At the v2-sregTM level, CuAgBrCl3 (space group P1) (remark: doubtful: a missing or small moment may come from starting with too little spin, or none) shows a density of states within about 0.4 eV of the Fermi energy of 0.637 states/eV per atom. At the HSE06 level, the neutral zinc vacancy (next to 7 Ca, 1 Sr and 6 Zn) in SrCa5Zn6 (space group #12) (36-atom cell) shows a density of states within about 0.4 eV of the Fermi energy of 0.572 states/eV per atom. According to r²SCAN, lead on the aluminum site in Ta4AlC3 MAX phase (25% Pb) has a density of states within about 0.4 eV of the Fermi energy of 0.315 states/eV per atom. At the PBEsol level, germanium on the carbon site in discandium carbide (space group #164) (11.1% Ge) shows a density of states within about 0.4 eV of the Fermi energy of 0.851 states/eV per atom.